* Pt4Se4TeS3 (P3m1, #156): PET-OMat-S (machine-learned potential) (remark: doubtful: it includes the strain energy of another functional's geometry) mixing enthalpy with respect to P3m1 PtSeTe and P3m1 PtSeS 9.884 meV atom⁻¹